First-principles data

r2SCAN+rVV10 predicts that a neutral Te vacancy in Ba5In4Te4S7 (space group Imm2) (site 4d at 0 0.09 0.65, Te-rich) has a defect formation energy of 2.17 eV. r2SCAN predicts that a neutral Nd vacancy in Nd2O2Se (space group P-3m1) (Nd-rich) has a defect formation energy of 10.67 eV. r2SCAN predicts that a neutral lithium vacancy defect (Vac_Li) in lithium indium oxide (space group I4_1/amd, No. 141) (Li-rich) has a defect formation energy of 4.66 eV. r2SCAN gives a neutral palladium vacancy defect (Vac_Pd) in L21 Pd2ZrIn (Pd-rich) a defect formation energy of 1.40 eV. r2SCAN gives a neutral lanthanum vacancy defect (Vac_La) in La1 Sn1 (space group Cmcm, No. 63) (La-rich) a defect formation energy of 2.94 eV. r2SCAN gives a neutral oxygen vacancy defect (Vac_O) in lanthanum(III) molybdate (space group P-42_1m, No. 113) (site 8f at 0.01 0.77 0.7, O-rich) a defect formation energy of 5.06 eV. r2SCAN+rVV10 predicts that a neutral tellurium vacancy defect (Vac_Te) in yttrium tritelluride (space group Cmcm, No. 63) (site 4c at 0 0.93 0.25, Te-rich) has a defect formation energy of 0.47 eV. r2SCAN gives a neutral nitrogen vacancy defect (Vac_N) in C1 N3 Ti4 (space group P2/c, No. 13) (site 2f at 0.5 0.87 0.25, N-rich) a defect formation energy of 2.90 eV. r2SCAN gives a neutral sulfur vacancy defect (Vac_S) in Mg1 S4 Zn3 (space group P-43m, No. 215) (S-rich) a defect formation energy of 4.15 eV. r2SCAN gives a neutral ruthenium vacancy defect (Vac_Ru) in Au1 Ru3 Y4 (space group P4/mmm, No. 123) (site 1c at 0.5 0.5 0, Ru-rich) a defect formation energy of 0.57 eV. r2SCAN predicts that a neutral germanium vacancy defect (Vac_Ge) in Ge1 Sb3 Zr5 (space group P6_3/mcm, No. 193) (Ge-rich) has a defect formation energy of 1.17 eV. r2SCAN gives a neutral O vacancy in calcite-type ScBO3 (space group R-3c) (O-rich) a defect formation energy of 6.91 eV. r2SCAN gives a neutral Zr vacancy in Zr3N4 (space group Pnma) (site 4c at 0.23 0.25 0.85, Zr-rich) a defect formation energy of 9.64 eV. r2SCAN+rVV10 predicts that a neutral Sc vacancy in Bi3ScS6 (space group R-3) (site 3b at 0 0 0.5, Sc-rich) has a defect formation energy of 7.52 eV. r2SCAN predicts that a neutral C vacancy in Ta3C2 (space group R-3m) (C-rich) has a defect formation energy of 1.49 eV. r2SCAN gives a neutral O vacancy in MgZn2O3 (space group Cc) (site 4a at 0.37 0.08 0.13, O-rich) a defect formation energy of 4.57 eV. r2SCAN predicts that a neutral silicon vacancy defect (Vac_Si) in Hf3 O8 Si1 (space group I-42m, No. 121) (Si-rich) has a defect formation energy of 12.77 eV. r2SCAN+rVV10 predicts that a neutral arsenic vacancy defect (Vac_As) in As1 Ca4 N1 Te1 (space group Cmcm, No. 63) (As-rich) has a defect formation energy of 4.16 eV. r2SCAN predicts that a neutral Si vacancy in Ba3SiO5 (space group I4/mcm) (Si-rich) has a defect formation energy of 12.99 eV. r2SCAN predicts that a neutral rhodium vacancy defect (Vac_Rh) in La1 Rh2 Si2 (space group I4/mmm, No. 139) (Rh-rich) has a defect formation energy of 2.77 eV. r2SCAN predicts that a neutral hafnium vacancy defect (Vac_Hf) in Co2 Hf3 Si3 (space group Cmcm, No. 63) (site 4c at 0 0.13 0.25, Hf-rich) has a defect formation energy of 3.75 eV. r2SCAN+U gives a neutral hydrogen vacancy defect (Va_H) in Ni(VO)2(PO4)2·4H2O (space group I4/m, No. 87) (H-rich) a defect formation energy of 3.02 eV. r2SCAN predicts that a neutral cadmium vacancy defect (Vac_Cd) in Cd2 Ge1 P4 Sn1 (space group I-4, No. 82) (site 2a at 0 0 0, Cd-rich) has a defect formation energy of 2.93 eV. r2SCAN gives a neutral oxygen vacancy defect (Vac_O) in O5 Sr2 W1 (space group Pnma, No. 62) (site 4a at 0 0 0, O-rich) (remark: Another defect let the crystal relax to a form that is 2 meV per atom lower, so the crystal is unstable at 0 K, and these numbers are for the undistorted form) a defect formation energy of 5.49 eV.